Relaxed structures from a DFT study of Cl on O's site in In2O3 (Ia-3)

They can include metastable forms, forms that only their symmetry keeps from distorting, and reference structures, such as a clean host or a free molecule. Many lattices were held, and may come from another functional. Learned potentials proposed many of the starting structures, and made any amorphous part.

A supercell with the defect (1 Cl, 32 In and 47 O atoms, charge +1), relaxed in r2SCAN:
80
Lattice="0 10.157 0 0 0 -10.157 -10.157 0 0" pbc="T T T"
In -9.952 0.21 -10.155
In -2.521 2.201 -10.154
In -10.151 5.083 -10.15
In -7.591 2.913 -10.148
Cl -1.669 8.939 -9.348
O -6.509 1.326 -9.192
O -3.649 3.741 -9.201
O -8.736 6.43 -9.161
O -0.953 1.45 -8.757
O -9.179 3.663 -8.815
O -4.165 6.449 -8.83
O -6.06 8.724 -8.813
O -3.742 0.996 -8.71
O -6.423 4.099 -8.715
O -1.353 6.091 -8.738
O -8.852 9.199 -8.718
In -5.088 2.54 -7.96
In -10.099 7.582 -7.882
In -7.26 -0.001 -7.605
In -7.948 5.073 -7.603
In -2.884 5.07 -7.614
In -2.29 0.23 -7.384
In -5.085 7.614 -7.277
In -10.121 2.579 -7.242
O -8.804 0.972 -6.503
O -1.332 4.134 -6.5
O -6.415 6.044 -6.506
O -0.984 8.788 -6.464
O -3.755 9.201 -6.478
O -6.034 1.421 -6.412
O -4.104 3.648 -6.426
O -9.168 6.497 -6.379
O -3.656 6.428 -6.066
O -8.713 3.752 -6.029
O -6.506 8.81 -6.042
O -1.364 1.415 -5.941
In -7.599 2.196 -5.076
In -2.551 2.918 -5.054
In -10.146 5.085 -5.061
In -5.08 5.071 -5.089
In -7.601 7.269 -5.061
In -2.541 7.96 -5.079
In -10.12 10.15 -5.066
In -5.09 10.148 -5.051
O -3.634 1.329 -4.103
O -6.491 3.732 -4.108
O -1.422 6.429 -4.12
O -8.725 8.806 -4.104
O -6.051 6.489 -3.752
O -9.172 1.428 -3.741
O -0.954 3.662 -3.745
O -3.741 4.098 -3.671
O -4.107 8.722 -3.743
O -1.333 9.192 -3.662
O -6.405 0.967 -3.648
O -8.822 6.057 -3.633
In -5.061 2.52 -2.879
In -0.003 7.631 -2.866
In -2.183 5.049 -2.584
In -7.277 5.065 -2.551
In -7.941 10.147 -2.567
In -2.862 10.135 -2.521
In -10.138 2.571 -2.22
In -5.128 7.617 -2.228
O -3.833 5.92 -1.532
O -1.286 0.99 -1.407
O -6.049 3.625 -1.352
O -8.816 4.133 -1.414
O -0.994 6.479 -1.36
O -6.437 9.186 -1.421
O -4.081 1.387 -1.327
O -9.202 8.777 -1.32
O -8.628 1.412 -1.039
O -1.42 3.75 -0.966
O -6.53 6.406 -0.972
O -3.706 8.719 -1.005
In -2.696 6.986 -0.133
In -5.133 5.032 -0.009
In -7.629 7.958 -0.008
In -5.074 10.132 0.001

A supercell with the defect (1 Cl, 32 In and 47 O atoms, charge +1), relaxed in HSE06:
80
Lattice="0 10.157 0 0 0 -10.157 -10.157 0 0" pbc="T T T"
In -2.522 2.202 -10.153
In -10.15 5.083 -10.152
In -5.076 10.131 -10.155
In -7.592 2.91 -10.148
Cl -1.667 8.938 -9.347
O -6.508 1.325 -9.184
O -3.649 3.738 -9.195
O -8.736 6.43 -9.158
O -0.955 1.45 -8.76
O -9.172 3.669 -8.816
O -4.162 6.44 -8.832
O -6.065 8.724 -8.814
O -3.743 0.999 -8.705
O -6.421 4.091 -8.717
O -1.351 6.094 -8.74
O -8.855 9.195 -8.721
In -5.088 2.539 -7.956
In -10.096 7.58 -7.879
In -7.264 0.001 -7.604
In -7.944 5.074 -7.604
In -2.882 5.068 -7.614
In -2.292 0.226 -7.384
In -5.085 7.613 -7.28
In -10.123 2.581 -7.247
O -8.807 0.981 -6.501
O -1.33 4.13 -6.498
O -6.414 6.05 -6.506
O -0.987 8.791 -6.465
O -3.755 9.198 -6.471
O -6.041 1.421 -6.41
O -4.098 3.65 -6.425
O -9.161 6.498 -6.38
O -3.657 6.429 -6.073
O -8.714 3.754 -6.037
O -6.506 8.812 -6.049
O -1.368 1.413 -5.948
In -7.599 2.201 -5.076
In -2.551 2.916 -5.054
In -10.145 5.087 -5.061
In -5.081 5.072 -5.09
In -7.601 7.274 -5.061
In -2.542 7.958 -5.078
In -10.12 10.153 -5.064
In -5.09 10.148 -5.049
O -3.635 1.33 -4.095
O -6.49 3.734 -4.103
O -1.421 6.429 -4.116
O -8.725 8.812 -4.1
O -6.057 6.489 -3.753
O -9.165 1.43 -3.74
O -0.958 3.666 -3.746
O -3.741 4.094 -3.674
O -4.102 8.723 -3.741
O -1.333 9.186 -3.663
O -6.403 0.974 -3.65
O -8.823 6.065 -3.634
In -5.061 2.52 -2.877
In -0.003 7.633 -2.865
In -2.183 5.048 -2.585
In -7.28 5.065 -2.552
In -7.938 10.151 -2.566
In -2.863 10.133 -2.521
In -10.139 2.571 -2.222
In -5.127 7.614 -2.229
O -3.828 5.918 -1.525
O -1.288 0.997 -1.406
O -6.055 3.623 -1.35
O -8.818 4.127 -1.415
O -1 6.475 -1.361
O -6.436 9.18 -1.421
O -4.078 1.381 -1.325
O -9.194 8.781 -1.323
O -8.634 1.411 -1.035
O -1.419 3.749 -0.972
O -6.529 6.404 -0.979
O -3.711 8.716 -1.006
In -2.698 6.986 -0.133
In -9.955 0.208 -0.002
In -5.132 5.027 -0.01
In -7.628 7.957 -0.009

A supercell with the defect (1 Cl, 32 In and 47 O atoms, charge +1), relaxed in PBEsol:
80
Lattice="0 10.157 0 0 0 -10.157 -10.157 0 0" pbc="T T T"
In -9.952 0.211 -10.155
In -2.52 2.199 -10.153
In -10.153 5.084 -10.151
In -5.074 10.131 -10.154
In -7.593 2.914 -10.146
Cl -1.673 8.945 -9.353
O -6.506 1.327 -9.189
O -3.651 3.739 -9.2
O -8.74 6.431 -9.161
O -0.953 1.448 -8.756
O -9.177 3.669 -8.814
O -4.168 6.442 -8.828
O -6.063 8.725 -8.813
O -3.74 0.996 -8.712
O -6.423 4.096 -8.715
O -1.355 6.096 -8.741
O -8.853 9.196 -8.72
In -5.086 2.538 -7.961
In -10.104 7.585 -7.886
In -7.259 0 -7.604
In -7.95 5.076 -7.603
In -2.885 5.069 -7.615
In -2.286 0.229 -7.384
In -5.086 7.614 -7.276
In -10.121 2.581 -7.242
O -8.804 0.976 -6.502
O -1.332 4.133 -6.497
O -6.416 6.047 -6.504
O -0.987 8.794 -6.467
O -3.754 9.198 -6.474
O -6.035 1.418 -6.412
O -4.102 3.65 -6.427
O -9.166 6.497 -6.383
O -3.658 6.429 -6.068
O -8.713 3.753 -6.031
O -6.504 8.81 -6.045
O -1.359 1.416 -5.94
In -7.598 2.196 -5.077
In -2.551 2.919 -5.055
In -10.146 5.087 -5.061
In -5.08 5.071 -5.091
In -7.601 7.269 -5.061
In -2.541 7.961 -5.079
In -10.118 10.15 -5.065
In -5.088 10.148 -5.05
O -3.633 1.329 -4.098
O -6.488 3.731 -4.106
O -1.42 6.43 -4.118
O -8.726 8.805 -4.102
O -6.054 6.485 -3.751
O -6.404 0.969 -3.651
O -9.167 1.426 -3.74
O -0.954 3.664 -3.746
O -3.741 4.098 -3.672
O -4.103 8.723 -3.739
O -1.333 9.189 -3.664
O -8.822 6.061 -3.634
In -5.059 2.519 -2.879
In -0.004 7.632 -2.866
In -2.181 5.049 -2.584
In -7.278 5.064 -2.552
In -7.94 10.146 -2.567
In -2.862 10.133 -2.519
In -10.138 2.57 -2.219
In -5.129 7.615 -2.227
O -3.836 5.917 -1.534
O -1.286 0.992 -1.404
O -6.054 3.624 -1.353
O -8.817 4.131 -1.411
O -0.998 6.476 -1.361
O -6.436 9.182 -1.419
O -4.079 1.383 -1.327
O -9.201 8.781 -1.322
O -8.627 1.412 -1.04
O -1.418 3.748 -0.97
O -6.53 6.406 -0.975
O -3.707 8.719 -1.002
In -2.699 6.986 -0.132
In -5.134 5.029 -0.011
In -7.631 7.959 -0.009

A supercell with the defect (1 Cl, 32 In and 47 O atoms, charge +1), relaxed in RPBE:
80
Lattice="0 10.157 0 0 0 -10.157 -10.157 0 0" pbc="T T T"
In -2.521 2.197 -10.155
In -10.154 5.085 -10.15
In -5.075 10.129 -10.156
In -9.949 0.216 -10.142
In -7.593 2.917 -10.144
Cl -1.686 8.953 -9.356
O -6.519 1.32 -9.195
O -3.641 3.746 -9.206
O -8.731 6.426 -9.165
O -0.954 1.46 -8.757
O -9.184 3.657 -8.819
O -4.174 6.454 -8.833
O -6.061 8.713 -8.82
O -3.748 0.99 -8.707
O -6.419 4.101 -8.702
O -1.352 6.097 -8.732
O -8.859 9.199 -8.704
In -5.088 2.538 -7.964
In -10.111 7.587 -7.892
In -7.953 5.079 -7.603
In -2.885 5.069 -7.617
In -7.256 10.154 -7.604
In -2.286 0.235 -7.381
In -5.085 7.614 -7.276
In -10.119 2.584 -7.237
O -8.806 0.973 -6.515
O -1.325 4.141 -6.508
O -6.409 6.043 -6.515
O -0.987 8.789 -6.465
O -3.761 9.2 -6.49
O -6.026 1.427 -6.406
O -4.104 3.637 -6.424
O -9.173 6.512 -6.377
O -3.645 6.422 -6.064
O -8.699 3.761 -6.024
O -6.514 8.815 -6.04
O -1.358 1.416 -5.928
In -7.595 2.193 -5.077
In -2.551 2.921 -5.054
In -10.144 5.089 -5.06
In -5.078 5.07 -5.092
In -7.6 7.266 -5.061
In -2.538 7.962 -5.082
In -10.113 10.146 -5.068
In -5.087 10.145 -5.048
O -3.618 1.32 -4.105
O -6.495 3.734 -4.11
O -1.429 6.426 -4.122
O -8.714 8.808 -4.105
O -0.949 3.655 -3.751
O -6.048 6.492 -3.758
O -9.171 1.436 -3.746
O -3.745 4.1 -3.662
O -4.104 8.71 -3.746
O -1.325 9.194 -3.657
O -6.398 0.963 -3.639
O -8.826 6.058 -3.621
In -5.057 2.517 -2.88
In -0.003 7.634 -2.865
In -7.275 5.06 -2.553
In -2.178 5.05 -2.584
In -7.944 10.146 -2.567
In -2.86 10.131 -2.517
In -10.138 2.569 -2.218
In -5.13 7.614 -2.227
O -3.844 5.912 -1.548
O -1.279 0.985 -1.412
O -8.823 4.135 -1.42
O -0.991 6.489 -1.354
O -6.434 9.186 -1.429
O -4.083 1.392 -1.323
O -6.048 3.611 -1.347
O -9.213 8.774 -1.31
O -8.615 1.409 -1.04
O -1.43 3.755 -0.965
O -6.543 6.399 -0.971
O -3.699 8.72 -1.002
In -2.699 6.983 -0.135
In -5.136 5.031 -0.01
In -7.634 7.96 -0.01
